Calculated properties

formula	system	method	shortest F-Cu bond length between adsorbate and surface [Å]	largest change in silicon-fluorine bond length on adsorption [Å]
SiMe3F adsorbed on bare Cu(111)	coverage 1.14 per nm², intact	r2SCAN+rVV10	2.43	0.021